First-principles data

r2SCAN+rVV10 gives F$_6$GaInSn (No. 156) a gap slope with pressure of -276 meV/GPa, a calculated gap slope with log volume of 4.74 eV, a calculated least direct gap slope with log volume of 3.74 eV and a hydrostatic bulk modulus of 17.2 GPa.

r2SCAN gives La2BiInO7 (Imma) a gap slope with pressure of 29.8 meV/GPa, a calculated gap slope with log volume of -4.51 eV, a calculated least direct gap slope with log volume of -4.51 eV and a hydrostatic bulk modulus of 151 GPa.

r2SCAN+U predicts that O$_5$SnSrV (No. 15) has a gap slope with pressure of 8.9 meV/GPa, a calculated gap slope with log volume of -0.94 eV, a calculated least direct gap slope with log volume of -1.42 eV, a log moment slope with log volume of 0.10 and a hydrostatic bulk modulus of 105 GPa.

r2SCAN predicts that CuMgP2O7 (P-1) has a gap slope with pressure of -0.9 meV/GPa, a calculated gap slope with log volume of 0.10 eV, a calculated least direct gap slope with log volume of -0.05 eV, a log moment slope with log volume of 0.04 and a hydrostatic bulk modulus of 116 GPa.

r2SCAN gives AlHf$_2$Pt$_2$Sb (No. 122) a gap slope with pressure of 13.5 meV/GPa, a calculated gap slope with log volume of -2.04 eV, a calculated least direct gap slope with log volume of -2.04 eV and a hydrostatic bulk modulus of 151 GPa.

r2SCAN predicts that FLaO$_3$Si (No. 190) has a gap slope with pressure of 69.5 meV/GPa, a calculated gap slope with log volume of -7.90 eV, a calculated least direct gap slope with log volume of -7.82 eV and a hydrostatic bulk modulus of 114 GPa.

r2SCAN+rVV10 gives AsInSeZn (No. 160) a gap slope with pressure of 51.0 meV/GPa, a calculated gap slope with log volume of -3.13 eV, a calculated least direct gap slope with log volume of -3.13 eV and a hydrostatic bulk modulus of 61.5 GPa.

r2SCAN+rVV10 predicts that C$_6$H$_6$OS$_4$ (No. 9) has a gap slope with pressure of -138 meV/GPa, a calculated gap slope with log volume of 1.59 eV, a calculated least direct gap slope with log volume of 2.04 eV and a hydrostatic bulk modulus of 11.5 GPa.